Computed values

Task: estimate the PBEsol result for ScPb2TaO6 (space group Amm2) ((010) biaxial strain, ε = +2.4%).
Answer: computed electronic band gap 2.8 eV

Task: estimate the WC result for MnZn (space group Pm-3m) (+2% biaxial strain in the (110) plane, other dimensions held).
Answer: magnetization M 1.5 μB per atom

Task: estimate the PBE result for TaNb2P3 (space group I4/mmm) (pressurized to 4 GPa).
Answer: density of states within about 0.2 eV of the Fermi energy 0.732 states/eV per atom

Task: estimate the r2SCAN result for beta-sodium thioantimonate.
Answer: formation enthalpy -0.9 eV per atom